Simulation summary

crystal  system  theory  remark  resistivity from phonon scattering [μΩ cm]  resistivity added by wall scattering (10 nm wide trench) [μΩ cm]  resistivity added by wall scattering (20 nm wide trench) [μΩ cm]
polycrystalline hcp Ru interconnect line with no liner  AR = 2 (depth/width), T = 295 K, fully diffuse walls (p = 0), grain size equal to line width  r2SCAN + a Boltzmann-Landauer line model  not checked against measurements; some of the line model's inputs missed their lab checks; the functionals differ widely on the bulk resistivity  6.45  3.63  1.77